{"formula": "VPdAu(110) surface", "sg": "I4mm, No. 107", "case": "7.8-Å-thick slab", "xc": "DFT (PBEsol)", "average nearest-neighbor distance [Å]": 2.612, "vertical distance between the film's topmost and bottommost nuclei [Å]": 6.034, "minimum nearest-neighbour distance [Å]": 2.517}
{"formula": "Y6CSe3S2(010) surface", "sg": "C2/m, No. 12", "case": "17.4-Å-thick slab", "xc": "DFT (r2SCAN)", "average nearest-neighbor distance [Å]": 2.635, "vertical distance between the film's topmost and bottommost nuclei [Å]": 15.98, "minimum nearest-neighbour distance [Å]": 2.398}
{"formula": "SiTe", "sg": "P-3m1", "case": "sheet, 2 layers", "xc": "r²SCAN+rVV10", "average nearest-neighbor distance [Å]": 2.671, "thickness d from the bottommost to the topmost atom [Å]": 12.47, "mean interlayer distance [Å]": 7.994}
{"formula": "Fe2Co(10-10) surface", "sg": "P-3m1, No. 164", "case": "6.9-Å-thick slab", "xc": "DFT (PBEsol)", "average nearest-neighbor distance [Å]": 2.338, "vertical distance between the film's topmost and bottommost nuclei [Å]": 5.603, "minimum nearest-neighbour distance [Å]": 2.264}
{"formula": "Fe2PdAl2B2(100) surface", "sg": "Cmmm, No. 65", "case": "7.2-Å-thick slab", "xc": "DFT (r2SCAN)", "average nearest-neighbor distance [Å]": 2.104, "vertical distance between the film's topmost and bottommost nuclei [Å]": 5.886, "minimum nearest-neighbour distance [Å]": 1.739}
{"formula": "BeZnSn2As4", "sg": "I-42m", "case": "(100) surface, 14.4 Å film", "xc": "DFT (r2SCAN)", "average nearest-neighbor distance [Å]": 2.393, "vertical distance between the film's topmost and bottommost nuclei [Å]": 13.49, "minimum nearest-neighbour distance [Å]": 2.266}
{"formula": "CuIrS2(010) surface", "sg": "P21/m, No. 11", "case": "12.5-Å-thick slab", "xc": "DFT (PBEsol)", "average nearest-neighbor distance [Å]": 2.184, "vertical distance between the film's topmost and bottommost nuclei [Å]": 10.55, "minimum nearest-neighbour distance [Å]": 2.116}
{"formula": "SrHfPt(100) surface", "sg": "P4/nmm, No. 129", "case": "4.7-Å-thick slab", "xc": "DFT (r2SCAN)", "average nearest-neighbor distance [Å]": 2.692, "vertical distance between the film's topmost and bottommost nuclei [Å]": 3.189, "minimum nearest-neighbour distance [Å]": 2.507}
{"formula": "SrAl2Te4(100) surface", "sg": "I422, No. 97", "case": "4.1-Å-thick slab", "xc": "hybrid DFT (HSE06)", "average nearest-neighbor distance [Å]": 2.745, "vertical distance between the film's topmost and bottommost nuclei [Å]": 2.716, "minimum nearest-neighbour distance [Å]": 2.630}
{"formula": "ordered In0.2Al0.8Sb(100) surface", "sg": "I-4m2, No. 119", "case": "8.8-Å-thick slab", "xc": "hybrid DFT (HSE06)", "average nearest-neighbor distance [Å]": 2.673, "vertical distance between the film's topmost and bottommost nuclei [Å]": 7.314, "minimum nearest-neighbour distance [Å]": 2.640}
{"formula": "ordered K0.5Li0.5Br(010) surface", "sg": "Cmcm, No. 63", "case": "21.7-Å-thick slab", "xc": "hybrid DFT (HSE06)", "average nearest-neighbor distance [Å]": 2.712, "vertical distance between the film's topmost and bottommost nuclei [Å]": 20.49, "minimum nearest-neighbour distance [Å]": 2.440}
{"formula": "Pd2Au2Al", "sg": "I4/mmm", "case": "(101) surface, 8.6 Å film", "xc": "DFT (r2SCAN)", "average nearest-neighbor distance [Å]": 2.622, "vertical distance between the film's topmost and bottommost nuclei [Å]": 7.861, "minimum nearest-neighbour distance [Å]": 2.444}
{"formula": "VCo8", "sg": "I4/mmm", "case": "(110) surface, 10.4 Å film", "xc": "DFT (PBEsol)", "remark": "doubtful", "average nearest-neighbor distance [Å]": 2.400, "vertical distance between the film's topmost and bottommost nuclei [Å]": 8.628, "minimum nearest-neighbour distance [Å]": 2.377}
{"formula": "PoBiBr", "sg": "P3m1", "case": "sheet, 2 layers", "xc": "r²SCAN+D3(BJ)", "average nearest-neighbor distance [Å]": 3.092, "thickness d from the bottommost to the topmost atom [Å]": 10.31, "mean interlayer distance [Å]": 6.698}
{"formula": "BaBi2O6", "sg": "P-31m", "case": "(11-20) surface, 11.2 Å film", "xc": "hybrid DFT (HSE06)", "average nearest-neighbor distance [Å]": 2.117, "vertical distance between the film's topmost and bottommost nuclei [Å]": 10.45, "minimum nearest-neighbour distance [Å]": 1.937}
{"formula": "Fe2PtNi(100) surface", "sg": "I-4m2, No. 119", "case": "3.7-Å-thick slab", "xc": "DFT (PBEsol)", "average nearest-neighbor distance [Å]": 2.361, "vertical distance between the film's topmost and bottommost nuclei [Å]": 2.124, "minimum nearest-neighbour distance [Å]": 2.300}